{"compound": "In5GaP6", "space_group": "P-4m2", "method": "r²SCAN", "remark": "without LO-TO splitting", "highest zone-center phonon frequency [cm⁻¹]": 347}
{"compound": "Ag2SnPbBr6", "space_group": "Cm", "system": "-1% biaxial strain in the (001) plane", "method": "r²SCAN", "lattice constant a [Å]": 11.92, "lattice constant b [Å]": 8.808, "lattice constant c [Å]": 7.929, "density [g/cm³]": 4.646, "mean distance to the nearest neighbour [Å]": 2.750, "shortest distance from Br to its first shell of neighbours [Å]": 2.635}
{"compound": "SrYAu2Ga2", "space_group": "P-3m1", "method": "r²SCAN", "density of states within about 0.2 eV of the Fermi level [states/eV per atom]": 0.470, "Drude plasma energy (mean over directions) [eV]": 4.153, "Drude plasma energy (in the basal plane) [eV]": 4.488, "Drude plasma energy (along c) [eV]": 3.384, "resistivity times mean free path, ρλ (mean over directions) [10⁻¹⁶ Ω m²]": 17.37, "resistivity times mean free path, ρλ (in the basal plane) [10⁻¹⁶ Ω m²]": 15.94}
{"compound": "Ba1 F1 Ge1 Sc1", "space_group": "P4/nmm", "system": "-1% biaxial strain in the (110) plane", "method": "DD-r²SCANH", "calculated smallest direct gap [eV]": 1.692}
{"compound": "ordered Ge0.625Si0.375", "space_group": "Amm2", "method": "GFN1-xTB (tight binding)", "volume [Å³ per atom]": 23.4}
{"compound": "Al3 Cu1 Pd2", "space_group": "P4/mmm", "method": "HSE06", "density of states within about 0.2 eV of the Fermi level [states/eV per atom]": 0.220}
{"compound": "C1 Mg1 N2", "space_group": "R-3m", "system": "-2.4% uniaxial strain along [11-20], other dimensions held", "method": "HLE16", "calculated band gap [eV]": 4.40}
{"compound": "Cd2 Hg1 Pb1 S1 Te3", "space_group": "Pm", "method": "HSE06", "mean distance from Cd to its 4 nearest neighbours [Å]": 2.808, "mean distance from Pb to its 4 nearest neighbours [Å]": 3.002}
{"compound": "Au2 Sb1 Sn1", "space_group": "R-3m", "method": "PET-OMat-S (machine-learned potential)", "remark": "doubtful: it relaxed to a cell whose proportions differ from the given one's by over 8%", "shear modulus (Hill average) [GPa]": 15.86, "Young's modulus (Hill average) [GPa]": 44.22, "elastic constant C11 [GPa]": 85.44, "elastic constant C12 [GPa]": 51.59, "elastic constant C13 [GPa]": 67.52, "elastic constant C33 [GPa]": 93.75}
{"compound": "Sn3Ge2C", "space_group": "I-4m2", "method": "rev-vdW-DF2", "formation energy [eV per atom]": 0.53}
{"compound": "Ag2 S3 Si1", "space_group": "Cmc21", "method": "SCAN0", "calculated smallest direct gap [eV]": 3.738}
{"compound": "CrZrCN", "space_group": "R3m", "method": "rSCAN", "remark": "not the ground state", "volume [Å³ per atom]": 10.9}
{"compound": "δ-WN", "space_group": "P-6m2", "method": "vdW-DF-cx", "calculated band gap [eV]": 0.00}
{"compound": "Br3 Cs1 Sr1", "space_group": "Pnma", "method": "r²SCAN+rVV10+SOC", "volume [Å³ per atom]": 37.5}
{"compound": "Cu1 Pt2 W1", "space_group": "P4/mmm", "method": "HISS+SOC", "bulk modulus [GPa]": 248}
{"compound": "Hf2ZrGa3", "space_group": "Cmmm", "method": "PET-OMat-S (machine-learned potential)", "remark": "without LO-TO splitting", "highest zone-center phonon frequency [cm⁻¹]": 210}
{"compound": "rhombohedral BiAlO3", "space_group": "R3c", "method": "mTASK", "calculated smallest direct gap [eV]": 4.340}
{"compound": "Ge3 Mg1 Zn2", "space_group": "Cmmm", "method": "OFR2", "formation energy [eV per atom]": 0.17}
{"compound": "ordered In0.5Ga0.5P0.25Sb0.75", "space_group": "Cm", "system": "at 3 GPa", "method": "HSE06", "volume [Å³ per atom]": 28.0}
{"compound": "Ge2 Pd1 Y1", "space_group": "R-3m", "method": "PBEsol", "formation energy [eV per atom]": -0.79}
{"compound": "Li1 O4 Rb1 W1", "space_group": "I-4", "system": "-2.4% uniaxial strain along [001]", "method": "LDA", "volume [Å³ per atom]": 16.8}
{"compound": "Pd2In3", "space_group": "P-3m1", "method": "r²SCAN", "lattice constant a [Å]": 4.548, "lattice constant c [Å]": 5.574, "density [g/cm³]": 9.268, "mean distance to the nearest neighbour [Å]": 2.756, "measured": "a = 4.52, c = 5.49 Å (D5_13)"}
{"compound": "Ag2PbSiS2Se2", "space_group": "C2", "method": "MGGAC", "mean electron effective mass [electron masses]": 0.62}
{"compound": "Au2 Sn1 Sr1", "space_group": "R-3m", "method": "SOGGA11", "volume [Å³ per atom]": 27.4}
{"compound": "Al2 N1 P1", "space_group": "Pmn21", "method": "PET-OMAD-S (machine-learned potential)", "formation energy [eV per atom]": -0.78}
{"compound": "Cu1 Ni5", "space_group": "P4/mmm", "system": "on the lattice of Ni5Ag", "method": "EAM (force field)", "lowest optical phonon at the zone centre (negative if imaginary) [cm⁻¹]": 77.84}
{"compound": "Al1 Ga3 Ge1 O8", "space_group": "Cm", "method": "PBEsol", "remark": "without LO-TO splitting", "highest zone-center phonon frequency [cm⁻¹]": 800}
{"compound": "Pb1 S1 Se1 Sr1", "space_group": "P4/mmm", "method": "r²SCAN", "formation energy [eV per atom]": -1.54}
{"compound": "Cs2 F4 Sr1", "space_group": "I4/mmm", "system": "at 2 GPa", "method": "r²SCAN+D4", "volume [Å³ per atom]": 22.6}
{"compound": "Ag3 Cu1", "space_group": "P4/mmm", "method": "HSE06", "remark": "doubtful", "mean Fermi velocity [10⁵ m/s]": 14.42}
{"compound": "Rh3 Ti5", "space_group": "P4/mmm", "method": "LDA", "density of states within about 0.2 eV of the Fermi level [states/eV per atom]": 0.790}
{"compound": "AlB2N3", "space_group": "Imm2", "method": "HSE06", "calculated band gap [eV]": 4.49}